DFT results

Crystal; Symmetry; System; Method; Remark; Result
wolframite-type ScNbO4; P2/c; -; DFT (PBEsol); -; mean atomic volume 11.5 A^3/atom
VTiTaO6; P42nm; neutral O interstitial, 36-atom cell; PBEsol+U; -; "net spin magnetization integrated over the cell 6 μB; maximum spin magnetic moment on a single atom 1.521 μB"
Hf2Ti2Se5Te3; Pm; sheet, 3 layers; r2SCAN+D3(BJ); -; E_vac − EF 5.11 eV
Ga2PTi6; P-62m, no. 189; zirconium on the titanium site (12-fold site), 1 in 18; r2SCAN+rVV10; -; electronic density of states near the Fermi level (within about 0.4 eV) 0.864 states/eV per atom
TiV2 (10-10) surface; P6_3/mmc, no. 194; 4.3 Å film; hybrid DFT (HSE06); -; electronic density of states near the Fermi level (within about 0.2 eV) 0.709 states/eV per atom
GaSi3Ti2; Amm2, no. 38; -; PET-OMAD-S (machine-learned potential); -; formation energy from the elements -0.62 eV/atom
CaCu11Si; P-1, no. 2; neutral interstitial hydrogen, 26-atom cell; r2SCAN+D3(BJ); -; electronic density of states near the Fermi level (within about 0.4 eV) 0.295 states/eV per atom
Mo2NbSe6; Cm, no. 8; -; PET-OMAD-S (machine-learned potential); doubtful: it includes the strain energy of another functional's geometry; formation energy from the elements -0.78 eV/atom
SrMnNiAs2; I-4m2; (100) surface, 6.0 Å film; DFT (r2SCAN); doubtful: it includes the strain energy of another functional's geometry; surface formation energy 1.14 J m⁻²
RuSiTi (010) surface; Pnma, no. 62; 7.9 Å film; hybrid DFT (HSE06); -; calculated band gap 0.00 eV
Ba4Ca2Sr; R-3m, no. 166; tantalum on the calcium site, 25% Ta; OFR2; -; electronic density of states near the Fermi level (within about 0.4 eV) 1.621 states/eV per atom
barytocalcite Ba0.5Ca0.5CO3 (010) surface; -; 10.4 Å film; r2SCAN+D3(BJ)-ATM; -; conduction band minimum below the vacuum level 1.55 eV
In3P2Sb (110) surface; Cmc2_1, no. 36; 4.2 Å film; DFT (LDA); doubtful: it includes the strain energy of another functional's geometry; surface formation energy 0.50 J m⁻²
GaInSeTi6; F-43m, no. 216; -; DFT (r2SCAN); doubtful: the gap is so narrow that the bands may be inverted; electron effective mass m* 1.13 mₑ
Al5As2Sb3; Cm; -; hybrid DFT (HSE06); -; "calculated largest gap near EF 1.377 eV; calculated energy gap between occupied and unoccupied states 1.377 eV"
O6V2W; P4_2/mnm, no. 136; -; SOGGA; doubtful: it includes the strain energy of another functional's geometry; formation energy from the elements -2.25 eV/atom